First-principles data

Calculations on a (112̄0)-oriented NaYTl₂Cl₆ surface (R3̄) (11.3 Å film) with r2SCAN yield an electron affinity χ of 3.01 eV.
With r2SCAN, we obtain for a (100)-oriented TlCuF₃ surface (I4/mcm) (5.9 Å film) a surface energy per unit area of 0.33 J/m².
Calculations on SnSi5C2Ge4 (P1) with GFN1-xTB (tight binding) yield a density of states within about 0.4 eV of the Fermi energy of 0.258 states/eV per atom.
With PBEsol, we obtain for a (111)-oriented PuRh₃ surface (Pm3̄m) (6.8 Å film) a density of states within about 0.2 eV of the Fermi energy of 4.137 states/eV per atom.
With AM05, we obtain for the (100) surface of CsKPdH4 (I-4m2) (9.1 Å film) (remark: doubtful: it includes the strain energy of another functional's geometry) a surface energy per unit area of 0.16 J/m².
With r2SCAN+D3(BJ), we obtain for a 2D sheet of ZrSe₂I₂ (C2/m) (3 layers) an ionization potential (IP) of 5.96 eV.
With rev-vdW-DF2, we obtain for VSn₂Se₆ (C2/m) a volume per atom of 24.1 Å3/atom.
With r2SCAN, we obtain for NaAuO2 (Cmcm) an a of 3.548 Å, a b lattice parameter of 11.24 Å and a lattice parameter c of 5.885 Å.
Calculations on Cd_Ta in fergusonite lutetium tantalate (C2/c) (12.5% Cd) with r2SCAN yield an a of 6.949 Å, a b lattice parameter of 10.84 Å, a lattice parameter c of 5.075 Å, a mean dopant–neighbour distance over the 4 closest atoms of 2.146 Å and a volume change per atom of 1.321 %.
Calculations on Sc_Y in Mg₃YPd₄ (P4/mmm) (1 in 4) with MS-B86bl (remark: doubtful: it includes the strain energy of another functional's geometry) yield a substitution energy E_sub of -0.24 eV.
With r2SCAN, we obtain for ScPt₂Zn (P6₃/mmc) a density of states within about 0.2 eV of the Fermi energy of 0.389 states/eV per atom.
Calculations on a (112̄0)-oriented Ti₂Co₂NiSi₄ surface (P3̄m1) (7.6 Å film) with OFR2 yield a workfunction of 4.38 eV.